DFT results

We ran r²SCAN+rVV10 on a SnS-type SnGeSSe monolayer with Ge and S on top and Sn and Se on the bottom (geometry optimization started from a polar phase) (remark: not checked against measurements) and found that its Sn–S bond distance, Sn coordination number 5 is 2.58 Å, its shortest Sn–Se bond length for 5-coordinate Sn is 2.72 Å, its longest Sn–Se bond distance at the 5-coordinate Sn site is 3.38 Å, its shortest Ge–S bond length for 5-coordinate Ge is 2.48 Å, its longest Ge–S bond distance at the 5-coordinate Ge site is 3.67 Å and its Ge–Se bond distance, Ge coordination number 5 is 2.53 Å.